Computed values

Cd2 S1 Se1 (P-4m2), -0.8% (001) biaxial strain by PBEsol on HSE06 bands + spin-orbit coupling -> electron mobility at 300 K (mean over directions) 538.7 cm²/(V s), electron mobility at 300 K (in the strained plane, on average) 544.6 cm²/(V s), electron mobility at 300 K (normal to the strained plane) 527.0 cm²/(V s), hole mobility at 300 K (mean over directions) 49.51 cm²/(V s), hole mobility at 300 K (in the strained plane, on average) 55.59 cm²/(V s), hole mobility at 300 K (normal to the strained plane) 37.35 cm²/(V s)
zinc-blende ZnS (F-43m) by PBEsol on HSE06 bands + spin-orbit coupling -> electron mobility at 300 K (mean over directions) 455.9 cm²/(V s), hole mobility at 300 K (mean over directions) 47.63 cm²/(V s); vs observed: electron mobility 165 cm²/(V s) (cubic, -43m, 300 K, undoped), hole mobility 0.001 m²/(V s) (cubic, 298 K)
antifluorite sodium selenide, under 2 GPa by PBEsol on HSE06 bands + spin-orbit coupling -> electron mobility at 300 K (mean over directions) 128.5 cm²/(V s)
Mg1 O2 Zn1 (P3m1), +0.75% (0001) biaxial strain by PBEsol on HSE06 bands + spin-orbit coupling -> electron mobility at 300 K (mean over directions) 176.8 cm²/(V s), electron mobility at 300 K (in the strained plane, on average) 202.4 cm²/(V s), electron mobility at 300 K (normal to the strained plane) 125.5 cm²/(V s)